SevenNet-l3i5 (machine-learned potential) predicts that Y2ScInN4 in C2/m has a formation energy of -1.27 eV per atom.
PBEsol+D3 gives a sheet of Cd3Br4Cl2 in P-1 (1 layer) (remark: doubtful: it includes the strain energy of another functional's geometry) a formation energy of -1.06 eV per atom.
PET-OMat-S (machine-learned potential) gives ThCr2Si2-type BaNi2As2 a formation energy of -0.64 eV per atom.
DFT-r2SCAN gives a two-dimensional crystal of In2 Sb2 Se1 Te5 (remark: doubtful: it includes the strain energy of another functional's geometry) a formation energy of -0.25 eV per atom.